First-principles data

* chlorine-passivated monoclinic HfO$_2$($\bar{1}$11), 2.3 terminal + 6.9 bridging Cl per nm², O atom (bonded to H and C, and to Hf of the surface; donating an H bond to Cl) of intact adsorbed MeOH, surface coverage 0.76 nm⁻²: PBEsol ΔSCF on r2SCAN+rVV10 geometries (remark: its lab check passed, but had no case like this) O 1s binding energy (referenced to the vacuum level of the adsorbate-free surface, calibrated to one measured line) 538.92 eV, ΔE$_B$(O 1s) relative to the substrate line 1.86 eV